Simulation summary

At the HSE06 hybrid DFT level, CaCu<sub>3</sub>O<sub>4</sub> [Pm-3n] shows a net magnetic moment of 0.00 μB/atom.